Calculated properties

DFT (PBEsol) run on InP(110) surface, d_slab = 16.6 Å finished: surface energy = 0.68 J/m² [expt.: surface energy = 0.86 J/m² (single crystal, (110) face, indentation bend fracture)]
WC run on CsTaTe₃(10-10) surface (P6₃/mmc, hexagonal), d_slab = 13.8 Å (remark: doubtful: it includes the strain energy of another functional's geometry) finished: surface energy = 0.15 J/m²
MEAM (force field) run on Ti (Fm-3m), (001) surface, 12.2 Å film finished: surface energy = 2.48 J/m² [expt.: Ti (phase not stated): mean surface energy = 1.69 J/m² (at the melting point)]
r2SCAN meta-GGA run on CeCu2Ge2 (I4/mmm), (100) surface, 4.2 Å film (remark: doubtful: it includes the strain energy of another functional's geometry) finished: surface energy = 1.45 J/m²
WC run on rocksalt BaO(110) surface, d_slab = 6.0 Å (remark: doubtful: it includes the strain energy of another functional's geometry) finished: surface energy = 1.03 J/m²
DFT-LDA run on AuAgAl(11-20) surface (R3m, rhombohedral), d_slab = 4.4 Å (remark: doubtful: it includes the strain energy of another functional's geometry) finished: surface energy = 1.33 J/m²
r²SCAN+rVV10 run on PdRu3 (Pm-3m), (111) surface, 13.1 Å film finished: surface energy = 2.61 J/m²
r2SCAN meta-GGA run on Mg₂SnO₄(100) surface (Pbam, orthorhombic), d_slab = 13.0 Å finished: surface energy = 1.81 J/m²
PET-MAD-S 1.6 (machine-learned potential) run on PtPdSi₂(010) surface (Pmc2₁, orthorhombic), d_slab = 18.0 Å finished: surface energy = 2.03 J/m²
PET-OMat-S+D3(BJ) (machine-learned potential) run on In3P2Sb (P3m1), (11-20) surface, 4.4 Å film finished: surface energy = 0.54 J/m²
rSCAN run on GaAlNP (P3m1), (11-20) surface, 10.6 Å film (remark: doubtful: it includes the strain energy of another functional's geometry) finished: surface energy = 0.34 J/m²
DFT (PBEsol) run on NbSiC₂(11-20) surface (R3m, rhombohedral), d_slab = 8.0 Å finished: surface energy = 1.94 J/m²
MACE-MPA-0 (machine-learned potential) run on C54 TiSi2 (Fddd), (001) surface, 10.6 Å film finished: surface energy = 1.76 J/m²
MACE-MPA-0 (machine-learned potential) run on Heusler Ru₂FeSn(110) surface, d_slab = 4.3 Å finished: surface energy = 1.52 J/m²
DFT-LDA run on Mg₃Zn₂O₅(100) surface (C2/m, monoclinic), d_slab = 4.3 Å finished: surface energy = 2.87 J/m²
WC run on CoNi₂Si₆(11-20) surface (P-3m1, trigonal), d_slab = 7.6 Å (remark: doubtful: it includes the strain energy of another functional's geometry) finished: surface energy = 1.69 J/m²
PET-MAD-S 1.6 (machine-learned potential) run on ScNbB₂(100) surface (Pmn2₁, orthorhombic), d_slab = 9.5 Å finished: surface energy = 2.88 J/m²
DFT (PBE) run on IrNiSi2 (Pmn21), (100) surface, 5.2 Å film finished: surface energy = 1.91 J/m²
MACE-MPA-0 (machine-learned potential) run on NiTeSe(11-20) surface (P3m1, trigonal), d_slab = 9.3 Å finished: surface energy = 0.58 J/m²
DFT (PBE) run on PbF₂(111) surface (Fm-3m, cubic), d_slab = 10.2 Å (remark: doubtful: it includes the strain energy of another functional's geometry) finished: surface energy = 0.17 J/m²
r2SCAN meta-GGA run on vacancy-ordered double perovskite Cs₂SnBr₆(111) surface, d_slab = 6.2 Å finished: surface energy = 0.08 J/m²
vdW-DF-C09 run on Ga₂NP(11-20) surface (P3m1, trigonal), d_slab = 7.0 Å (remark: doubtful: it includes the strain energy of another functional's geometry) finished: surface energy = 0.62 J/m²
r2SCAN meta-GGA run on Ru₂GeSi(100) surface (P2₁, monoclinic), d_slab = 14.4 Å finished: surface energy = 1.94 J/m²
PET-OMat-S (machine-learned potential) run on RhCo (R-3m), (10-10) surface, 5.3 Å film finished: surface energy = 2.23 J/m²